[r2SCAN+rVV10] (100)-oriented Y2GeTe4 surface in C2/m, no. 12: ionization potential = 5.27 eV
[HSE06+D3] thallous selenide in P31m, no. 157: computed least direct gap = 1.33 eV, computed band gap with spin-orbit coupling = 0.87 eV, density = 9.14 g/cm³, energy above competing phases = -42 meV/atom [expt.: Tl2Se (tetragonal, P4/n): density = 9.05 g/cm³]